Within PBE0-D3(BJ)//ωB97X-D3(BJ), the gas-phase dissociative ionization e⁻ + ZrCl4(NCMe) → ZrCl3(NCMe)⁺ + Cl + 2 e⁻ (NCMe: acetonitrile) (remark: not checked against measurements) is found to have a thermochemical reaction threshold ΔE(0 K) of 10.47 eV.
An O atom (bonded to 1 In, 1 Ga and 1 Zn at 1.82 to 2.12 Å) in amorphous InGaZnO4 of low density (5.24 g/cm³) (defect-free, quenched sample 1) was studied in r²SCAN (remark: such values missed their lab check; a learned potential made the glass), where its oxygen-17 quadrupolar coupling C_Q equals 5.92 MHz and its asymmetry η_Q of the quadrupole coupling tensor equals 0.57.
a neutral Ba atom interacting with a neutral Ir atom in vacuum (collision: head-on, energy: CM frame, electronic state: lowest found) was studied in scalar-relativistic MP2 (remark: not checked against measurements; lacks spin-orbit coupling, which matters here; far from CCSD(T), as second order isn't enough), where its r_min(E = 1 eV) equals 1.815 Å, its r_min(E = 3 eV) equals 1.765 Å and its r_min(E = 10 eV) equals 1.653 Å.
Hf replacing Al at the coherent twin interface with (111) twin plane in Al (space group #225) (ΔE = E(site) − E(bulk site)) was studied in r2SCAN (VASP) (remark: not checked against measurements; the reference site may not be converged), where its site energy at 0.0 Å from the fault center (hexagonal stacking) equals -0.039 eV, its site energy ΔE in a cubic (ABC) stacking environment, 2.3 Å from the central plane of the planar defect equals -0.019 eV, its site energy ΔE in a cubic (ABC) stacking environment, 4.6 Å from the central plane of the planar defect equals 0.078 eV and its site energy ΔE in a cubic (ABC) stacking environment, 6.9 Å from the central plane of the planar defect equals 0.068 eV.
one Ar atom on free-standing monolayer h-BN with a four-atom hole (one N and its three neighbours) whose 6 rim atoms each carry one H was studied in transition-state theory on HSE06-D3(BJ) on r2SCAN+rVV10 geometries (remark: not checked against measurements; rough, by a factor of ten or more; no tunnelling), where its log10 of the permeation rate per pore in s⁻¹ from the gas at 1 bar and 25 °C equals -25.0 and its log10 of the permeation rate per pore in s⁻¹ from the gas at 1 bar and 400 °C equals -7.7.
Within r²SCAN, the complex formed by carbon incorporated on the oxygen sublattice and zirconium incorporated on the silicon sublattice in alpha-quartz SiO2 (space group #154) (charge state +2) (remark: such values missed their lab check) is found to have an initial-state chemical shift of the oxygen 1s binding energy, referenced to the perfect host, for the atom with the 3rd highest value among 4 distinct kinds located 3.4 Å from the centre of the defect of 1.91 eV, an initial-state O 1s core-level shift (ΔBE) from pristine bulk for one atom in the shell 3.4 Å from the defect center, ranked 2nd of the shell's 4 site classes by decreasing value of 2.91 eV, an oxygen 1s initial-state core-level shift (CLS) in binding energy with respect to the pristine crystal, for the one atom with the highest value among 4 inequivalent types 3.4 Å from the center of the defect of 2.97 eV, an initial-state Si 2p core-level binding energy shift relative to the pristine crystal for an atom 3.4 Å from the defect center of 1.32 eV, an initial-state Si 2p core-level binding energy shift relative to the pristine crystal for an atom 3.5 Å from the defect center of 2.04 eV and an initial-state O 1s core-level binding energy shift relative to the pristine crystal for an atom 3.8 Å from the defect center of 1.88 eV.
Within r2SCAN on HSE06 geometries, the complex formed by an oxygen self-interstitial and an oxygen self-interstitial in bixbyite In2O3 (charge +1, spin 1/2, about C1 symmetry, nucleus: In with 6 O at 2.11 to 2.24 Å, 4.63 Å from the atom with the most spin) (remark: the isotropic part lacks core polarization) is found to have an A_iso(¹¹⁵In) of -9.07 MHz and an anisotropic ¹¹⁵In hyperfine interaction constant b (A∥ = a + 2b) of 0.36 MHz.
Within LDA, Ruddlesden-Popper Sr2HfO4 ((001) film at -2% biaxial strain, space group Pbca, the ideal Ruddlesden-Popper cell's axes a ≤ b, single domain at 0 K and fixed strain) (remark: not checked against measurements) is found to have a mean static relative permittivity of 22.0, an out-of-plane static κ of 13.8, a static dielectric tensor component ε_aa of 26.1, a total (electronic + ionic) dielectric constant along b of 26.1 and a c-axis static dielectric constant of 13.8.
Within r2SCAN-D4//ωB97X-D3(BJ), the gas-phase dipolar dissociation e⁻ + FeI2(CO)2 → FeI2(CO)⁻ + CO⁺ + e⁻ (remark: not checked against measurements; a ground state's spin is unsure) is found to have a thermochemical reaction threshold ΔE(0 K) of 11.64 eV.
An N atom (in C6H18N3Si; bonded to 2 C and Si) of reacted SiH(NMe2)3 (split into C6H18N3Si (on Al and Ni) and H (on Ni)) on bare NiAl(110) (coverage 1.08 per nm²) was studied in r2SCAN ΔSCF on r2SCAN+rVV10 geometries (remark: not checked against measurements; other products may be lower; the hole is probably overscreened in this small cell), where its N 1s core-electron binding energy shift (ΔCEBE) from N attached to 2 C and one Si in gaseous (Me2N)3SiH, with the substrate's pre-adsorption work function φ added equals -0.10 eV and its final-state (screening) part of the N 1s shift (relative to N bonded to 2 C and Si in gaseous SiH(NMe2)3, after adding the adsorbate-free surface's work function) equals -1.76 eV.
An O atom (bonded to 3 In; 3.60 Å from the defect) at an O vacancy (charge +2; the missing O was bonded to 4 In; nearest metals In at 2.3 Å, In at 2.3 Å, In at 2.5 Å, In at 3.0 Å and In at 3.2 Å) in amorphous In-Ga oxide (In:Ga = 3:1) was studied in HSE06 on r2SCAN geometries (remark: such values missed their lab check; a learned potential made the glass; includes a lasting rearrangement of the glass), where its oxygen-17 quadrupolar coupling C_Q equals 4.89 MHz.
The reaction O-H* + HfCp(NMe2)3 → O-Hf(C5H5)(NMe2)2* + HNMe2 (HfCp(NMe2)3 = (cyclopentadienyl)tris(dimethylamido)hafnium) on a-HfO2 with an OH site density of 6.7 sites/nm² (in-plane cell area 1.19 nm²) was studied in optB88-vdW//r2SCAN+rVV10 (remark: r2SCAN+rVV10 missed its lab check on barriers; a lower path may exist; one patch of a glass that a learned potential made), where its apparent barrier (transition state vs. separated reactants) equals -1.74 eV.
Within ωB97X-D3(BJ), gaseous VI4⁺ (singlet, cation of: vanadium tetraiodide) is found to have a net Hirshfeld charge on the V atom of 0.13 e and a net charge on each I atom from Hirshfeld population analysis of 0.22 e.
Within optB88-vdW//rev-vdW-DF2, the reaction Ti(CH3CH(CH3)O)2* → Ti(CH3CH(CH3)O)(CH3C(CH3)O)* + H* on Al-terminated γ-TiAl(110) (remark: this method puts whole depositions too far uphill) is found to have a reaction energy E_rxn, non-interacting separate adsorbates of 0.30 eV.
An N atom (bonded to 2 H and N, and to Si of the surface) of intact adsorbed N2H4 on (111)-oriented CoSi2 with a bare surface ending in the atomic planes Si, Co, Si (coverage = 0.91/nm2) was studied in RPBE ΔSCF on r2SCAN+rVV10 geometries (remark: its lab check passed, but had no case like this), where its N 1s core-electron binding energy (CEBE) from E_F on a scale anchored to one measured line equals 401.44 eV.
Within r2SCAN+rVV10, t-phase ZrO2 (space group P42/nmc) with 9.38 cation% Ge (stress-free, Zr29Ge3O64 SQS supercell, one configuration) (remark: this method missed its lab check; the polar phase is strongly distorted) is found to have a relative energy (polar Pca2_1 phase = 0) of -36.7 meV per formula unit.